crystal & space group & case & method & result \\
\hline
Ta2Ru2PtCo3 & C2/m & - & PBEsol & lowest optical phonon at the zone centre (negative if imaginary) 69.75 cm⁻¹; electron-phonon coupling constant λ 0.351; electrons' mean free path at 300 K 5.596 nm \\
PtNi5 & P-6m2 & -1.5% (0001) biaxial strain & PBEsol+DMFT & calculated band gap 0.00 eV \\